Calculations on Hf$_2$NiSi$_4$V (Pmm2, No. 25) with DFT-r2SCAN yield a volumetric mass density of 8.154 g/cm3, a mean distance to the closest neighbouring atom of 2.471 Å, an a-axis length of 3.838 Å, a b-axis length of 6.430 Å, a unit cell dimension c of 4.778 Å and a mean bond length between the V site and its 12 nearest neighbours of 2.741 Å.

With DFT-r2SCAN, we obtain for Au$_2$GaMg (Fm-3m, No. 225) (under biaxial strain of +2.4% in the (001) plane) a volumetric mass density of 11.94 g/cm3, a mean distance to the closest neighbouring atom of 2.807 Å, a min. Mg–1NN distance of 2.807 Å, a maximum first-shell bond length around magnesium of 2.807 Å and an ε$_{zz}$ (z normal to the (001) plane) of -4.573 %.